Computed values

Q: What does r2SCAN+rVV10 give for the reaction [C2F3O2]* + HfCp(NMe2)3 → NMe2* + [C2F3O2]Hf(C5H5)(NMe2)2* (HfCp(NMe2)3 = (cyclopentadienyl)tris(dimethylamido)hafnium) at a full inhibitor layer of CF3COOH (bound by CF3COOH + OH* → C2O2F3* + H2O; 4.2 per nm²) on non-crystalline HfO2 with 6.7 surface OH groups per square nanometer (supercell area of 1.19 nm²) (remark: not checked against measurements; an unconfirmed saddle; one patch of a glass that a learned potential made)?
A: The transition-state energy relative to the separated reactants is 0.47 eV and the activation barrier relative to the adsorbed state is 1.23 eV.

Task: estimate the optB88-vdW//r2SCAN+rVV10 result for the reaction HfCp(OMe)3 → C8H13HfO3* + H* (by C-H scission; HfCp(OMe)3 = (cyclopentadienyl)trimethoxohafnium) at a full inhibitor layer of butanethiol (bound by BuSH → C4H9S* + ½ H2; 5.7 per nm²), less one molecule per cell, on pristine Ru(0001) (supercell area of 1.57 nm²) (remark: not checked against measurements; an unconfirmed saddle).
Answer: transition-state energy relative to the separated reactants 0.68 eV, activation barrier relative to the adsorbed state 1.62 eV and transition-state energy difference between the inhibited and uninhibited surfaces (inhibited − uninhibited, each at its best site) 2.50 eV

Task: estimate the rev-vdW-DF2//r2SCAN+rVV10 result for the reaction O-H* + MoCl5 → O-MoCl4* + HCl at a full inhibitor layer of pinacolborane (bound by HBpin + H* → BC6H12O2* + H2; 2.8 per nm²), less one molecule per cell, on amorphous SiO2 with 4.1 OH per nm² (1.45 nm² cell) (remark: not checked against measurements; one patch of a glass that a learned potential made; the slab has a lower form).
Answer: transition-state energy relative to the separated reactants 0.43 eV, activation barrier relative to the adsorbed state 1.10 eV, transition-state energy difference between the inhibited and uninhibited surfaces (inhibited − uninhibited, each at its best site) 0.74 eV, energy of the adsorbed products relative to the separated reactants 0.06 eV and reaction energy from the separated reactants to the separated products 0.41 eV

Q: What does r2SCAN on r2SCAN+rVV10 geometries give for the reaction Si-C + HF → Si-F + H-C of one molecule with one Si-C bond in amorphous silicon oxycarbide with 9% C and no H (modelled as Si42C10O64) (at one 1.89 Å bond picked as typical, with the attacked Si bonded to 2 O and 2 C, and the leaving C to 4 Si at angles of 84°, 103° and 112° to the bond) (remark: barely checked against measurements; the glass is a bond-switching model; probably about 0.2 eV too low, to judge by coupled cluster on molecules)?
A: The ΔE‡ (relative to the separated gas molecule and glass) is 2.27 eV and the energy barrier relative to the most stable pre-reaction complex at the bond is 2.02 eV.

Q: What does rev-vdW-DF2//r2SCAN+rVV10 give for the reaction [C2H3O2]* + Hf(NO3)4 → NO3* + [C2H3O2]Hf(NO3)3* at a full inhibitor layer of acetic acid (bound by AcOH → C2H3O2* + ½ H2; 7.4 per nm²) on bare W(110) (1.48 nm² cell) (remark: not checked against measurements; from a constrained structure, not a true saddle)?
A: The transition-state energy relative to the separated reactants is 3.79 eV.

Task: estimate the HSE06-D3(BJ)//r2SCAN+rVV10 result for the reaction [C2H5O]* + Ru(EtCp)2 → EtCp* + [C2H5O]Ru(EtCp) (Ru(EtCp)2 = bis(ethylcyclopentadienyl)ruthenium) at a full inhibitor layer of ethanol (bound by EtOH + OH* → C2H5O* + H2O; 5.6 per nm²), less one molecule per cell, on native copper oxide modeled as Cu2O(100) with 5.6 bridging OH nm⁻² (supercell area of 1.43 nm²) (remark: not checked against measurements; from a constrained structure, not a true saddle).
Answer: transition-state energy relative to the separated reactants 4.22 eV and activation barrier relative to the adsorbed state 5.01 eV

Task: estimate the HSE06-D3(BJ)//r2SCAN+rVV10 result for the reaction [C2H2O2]H* + RuO4 → [C2H2O2]ORuO2(OH)* at a full inhibitor layer of acetic acid (bound by AcOH + NH2* → C2H3O2* + NH3; 4.3 per nm²), less one molecule per cell, on non-crystalline Si3N4 with 4.3 surface NH2 and 4.3 surface NH per square nanometer (supercell area of 1.16 nm²) (remark: not checked against measurements; its edge-sharing tetrahedra may be unusually reactive; its electronic state is in doubt; one patch of a glass that a learned potential made; the slab has a lower form).
Answer: transition-state energy relative to the separated reactants 0.68 eV and activation barrier relative to the adsorbed state 1.30 eV

Task: estimate the r2SCAN on r2SCAN+rVV10 geometries result for the reaction Si-O + H2 → Si-H + H-O of one molecule with one Si-O bond in OSG network (SiCOH) of composition Si22C22O33H66 with as many CH3 groups as silicon atoms (scission of one 1.63 Å bond chosen for its low-lying transition state, with 3 O and 1 C around the attacked silicon and 2 Si subtending 132° at the leaving oxygen) (remark: barely checked against measurements; the glass is a bond-switching model; probably about 0.2 eV too low, to judge by coupled cluster on molecules).
Answer: ΔE‡ (relative to the separated gas molecule and glass) 2.53 eV and energy barrier relative to the most stable pre-reaction complex at the bond 2.56 eV

Task: estimate the r2SCAN+rVV10 result for the reaction O-H* + HfCl4 → O-HfCl3* + HCl at a full inhibitor layer of acetic acid (bound by AcOH + OH* → C2H3O2* + H2O; 3.9 per nm²), less one molecule per cell, on non-crystalline Ta2O5 with 4.7 surface OH groups per square nanometer (supercell area of 1.27 nm²) (remark: not checked against measurements; one patch of a glass that a learned potential made; the slab has a lower form).
Answer: transition-state energy relative to the separated reactants -1.53 eV, activation barrier relative to the adsorbed state 0.51 eV and transition-state energy difference between the inhibited and uninhibited surfaces (inhibited − uninhibited, each at its best site) -0.15 eV

Q: What does rev-vdW-DF2//r2SCAN+rVV10 give for the reaction Mo(PhEt)2 → Mo(PhEt)* + PhEt* (Mo(PhEt)2 = bis(ethylbenzene)molybdenum) at a full inhibitor layer of butylphosphonic acid (bound by BuPO3H2 → PC4H10O3* + ½ H2; 5.6 per nm²) on bare TiN(100) surface (supercell area of 1.78 nm²) (remark: not checked against measurements; a surface atom is drawn up, over an unknown barrier; from a constrained structure, not a true saddle; its electronic state is in doubt; the inhibitors move aside, over an unknown barrier)?
A: The transition-state energy relative to the separated reactants is 10.89 eV, the activation barrier relative to the adsorbed state is 11.36 eV and the transition-state energy difference between the inhibited and uninhibited surfaces (inhibited − uninhibited, each at its best site) is 10.68 eV.

Q: What does optB88-vdW//r2SCAN+rVV10 give for the reaction MoCl5 → MoCl4* + Cl* at a full inhibitor layer of bis(dimethylamino)dimethylsilane (bound by SiMe2(NMe2)2 + 2 H* → SiC4H13N* + C2H7N; 2.0 per nm²) on amorphous WO3 with 4.1 OH/nm² (model of the native oxide on W) (supercell area of 1.46 nm²) (remark: not checked against measurements; from a constrained structure, not a true saddle; one patch of a glass that a learned potential made; other bonds change too; the reference layer relaxed to a lower form)?
A: The transition-state energy relative to the separated reactants is -0.33 eV and the transition-state energy difference between the inhibited and uninhibited surfaces (inhibited − uninhibited, each at its best site) is 0.49 eV.

Task: estimate the r2SCAN+rVV10 result for the reaction MoOCl4 → MoOCl3* + Cl* on non-crystalline Al2O3 with 7.2 surface OH groups per square nanometer (supercell area of 1.11 nm²) (remark: this method missed its lab check on barriers; one patch of a glass that a learned potential made; the saddle may be that of another motion; the slab has a lower form).
Answer: transition-state energy relative to the separated reactants -0.30 eV

Q: What does optB88-vdW//r2SCAN+rVV10 give for the reaction C6H4N3* + H2O → benzotriazole + OH* at a full inhibitor layer of benzotriazole (bound by benzotriazole → C6H4N3* + ½ H2; 4.7 per nm²) on bare Cu(111) (1.48 nm² cell) (remark: r2SCAN+rVV10 missed its lab check on layers' densities and losses)?
A: The transition-state energy relative to the separated reactants is -0.29 eV and the energy of the adsorbed products relative to the separated reactants is -0.36 eV.

Task: estimate the r2SCAN on r2SCAN+rVV10 geometries result for the reaction Si-F + NH3 → Si-NH2 + HF of one molecule with one Si-F bond in fluorinated silicate glass (SiOF) containing 7 at.% F (Si36F8O68 cell) (lowest value found among bonds of this type) (remark: barely checked against measurements; the glass is a bond-switching model; probably about 0.2 eV too low, to judge by coupled cluster on molecules).
Answer: ΔE‡ (relative to the separated gas molecule and glass) 0.69 eV

Task: estimate the r2SCAN on r2SCAN+rVV10 geometries result for the reaction Si-H + HF → Si-F + H2 of one molecule with one Si-H bond in a-SiCN:H (39 at.% H, Si36N22C28H54) (one site selected as typical, initial bond length 1.49 Å, attacked Si linked to 1 H and 3 C, leaving-group H to 1 Si) (remark: barely checked against measurements; the glass is a bond-switching model; probably about 0.2 eV too low, to judge by coupled cluster on molecules).
Answer: ΔE‡ (relative to the separated gas molecule and glass) 1.29 eV and energy barrier relative to the most stable pre-reaction complex at the bond 1.58 eV

Q: What does PBE0-D3(BJ) on r2SCAN+rVV10 geometries give for the reaction Si-O + H2O → Si-OH + H-O of one molecule with one Si-O bond in amorphous phase of MgSiO3 (mean value for 3 representative bonds) (remark: barely checked against measurements; a learned potential made the glass; probably about 0.2 eV too low, to judge by coupled cluster on molecules; the search is unsure in glasses with a metal; at some sites the attacked bond doesn't fully break)?
A: The ΔE‡ (relative to the separated gas molecule and glass) is 1.34 eV.